Simulation summary

low-density amorphous InGaZnO4 (4.75 g/cm³), O atom (bonded to 1 In and 2 Zn at 1.86 to 2.03 Å), non-defective cell, melt-quench realization 4 / DFT-r2SCAN (remark: such values missed their lab check; a learned potential made the glass) / C_Q(¹⁷O) 5.25 MHz / quadrupolar asymmetry 0.74